Computed values

When the reaction N-H* + SiH3(NiPr2) → N-SiH3* + HNiPr2 (SiH3(NiPr2) = (diisopropylamino)silane) on amorphous Si3N4 film surface with NH2 and NH site densities of 4.3 and 4.3 nm⁻², respectively (cell footprint 1.16 nm², gas pressure set to 10 Pa) is calculated with transition-state theory on optB88-vdW//r2SCAN+rVV10 (remark: r2SCAN+rVV10 missed its lab check on sticking probabilities; a lower path may exist; its edge-sharing tetrahedra may be unusually reactive; one patch of a glass that a learned potential made; the slab has a lower form), the Arrhenius activation energy of the reaction from the adsorbed state at 250 °C is 1.13 eV, the log10 of the rate constant from the adsorbed state in s⁻¹ at 250 °C is 0.5, the log kb (base 10, backward reaction, s⁻¹) at 250 °C is -2.2 and the log10 of the reaction probability per surface collision at 250 °C is -10.4.